Calculated properties

At the DFT (r2SCAN) level, HfFeAl4 in Pmma shows a formation energy of -0.26 eV per atom.

At the DFT (r2SCAN) level, Y6PdSe2S3 in #12 shows a formation energy of -1.94 eV per atom.

According to DFT (r2SCAN), Sc2InSn3 in #141 has a formation energy of -0.49 eV per atom.

According to DFT (r2SCAN), Fe2Ge in Pnma has a formation energy of 0.02 eV per atom.

According to r2SCAN+rVV10, KThSb2Se6 in #14 has a formation energy of -1.06 eV per atom.

At the DFT (r2SCAN) level, Cu7Cd4As in Pnnm shows a formation energy of -0.02 eV per atom.

At the DFT (r2SCAN) level, Li2Pd3B in P4332 shows a formation energy of -0.45 eV per atom.

At the DFT (r2SCAN) level, Y4PdTe in #62 shows a formation energy of -0.82 eV per atom.